Computed values

According to DFT-PBEsol, monoclinic Ti3WO8 (space group P2/m, no. 10) (strained +2.25% in shear between [010] and [001]) (remark: doubtful) has a density of states within about 0.4 eV of the Fermi level of 0.401 states/eV per atom.
At the DFT-PBEsol level, CuAlTe2 (space group I-42d) (-2.4% uniaxial strain along [110]) shows a volume of 26.9 Å³ per atom.
According to PW91, rhombohedral Hg5S3Se2 (space group R3m, no. 160) ((0001) in-plane biaxial strain of -1%) has an energy relative to the unstrained cell of 1.316 meV/atom and a mean in-plane stress, positive in tension of -0.750 GPa.
According to MACE-MPA-0 (machine-learned potential), TiWNi4 (space group C2/m) (+2% biaxial strain in the (010) plane) has an energy relative to the unstrained cell of 8.462 meV/atom and a mean in-plane stress, positive in tension of 5.533 GPa.
At the Stillinger-Weber (force field) level, Hg4S2TeSe (space group P-4m2) (+3.6% biaxial strain in the (110) plane) shows a volume of 28.5 Å³ per atom.
At the DFT-PBE level, monoclinic Zr2HfCo6Si6 (space group C2/m, no. 12) (uniaxial strain ε = +1.5% along [100]) shows a lattice constant a of 10.50 Å, a lattice constant b of 3.721 Å, a lattice constant c of 11.20 Å, a density of 7.205 g/cm³, a mean distance to the nearest neighbour of 2.369 Å and a shortest distance from Si to its first shell of neighbours of 2.236 Å.
According to DFT (LDA), tetragonal TaBa2ScO6 (space group P4/mmm, no. 123) (67% unlike-species pairs, P4/mmm ordering) (remark: doubtful: it includes the strain energy of another functional's geometry) has a formation energy of -3.56 eV per atom.
At the DFT-PBE level, orthorhombic Sn8CuAu (space group C222, no. 21) shows a formation energy of 0.02 eV per atom.